First-principles data

* trigonal ordered Zr0.2Ti0.8Se2 (space group #164), at a pressure of 4 GPa: rVV10 density of states within about 0.4 eV of the Fermi level 0.381 states/eV per atom
* monoclinic AlScLu2O6 (space group #12), uniaxial [010] strain of +1.5%: r²SCAN+D3(BJ)-ATM electron effective mass 0.61 electron masses
* LaCrC2 (space group Amm2), at 8 GPa: DFT-HSE06 magnetic moment 0.43 μB per atom
* tetragonal Sn2Mn2Lu (space group #139): DFT-r2SCAN (remark: not the ground state) density of states within about 0.2 eV of the Fermi level 0.461 states/eV per atom, spin polarisation near the Fermi level -54.01 %, largest spin moment on one atom 3.942 μB
* tetragonal Ba2Ca2SbBiS (space group #107): DFT-HSE06 calculated smallest direct gap 1.077 eV
* orthorhombic GaInSrO4 (space group #74): GW (G0W0@HSE06) calculated band gap 3.87 eV
* monoclinic Nb3WS7Te (space group #6), at a pressure of 3 GPa: DFT-HSE06 calculated band gap 0.00 eV
* cubic Ar (space group #229), at a pressure of 2 GPa: PBEsol+D3 volume 27.9 Å³ per atom
* Hf3NbC2Si2 (space group P-3m1), P-3m1 order with 0% unlike pairs: WC density of states within about 0.4 eV of the Fermi level 0.359 states/eV per atom
* rhombohedral RbCsO8BrCl (space group #160): DFT-PBEsol electron effective mass 1.14 electron masses
* InAl2P2Sb (space group Cm): DFT-HSE06 (remark: without LO-TO splitting) highest zone-center phonon 439 cm⁻¹
* rhombohedral NbBi2LiO6 (space group #146): MACE-MPA-0 (machine-learned potential) shear modulus (Hill average) 25.10 GPa, Young's modulus (Hill average) 64.68 GPa, elastic constant C11 128.8 GPa, elastic constant C12 68.01 GPa, elastic constant C13 12.40 GPa, elastic constant C33 65.86 GPa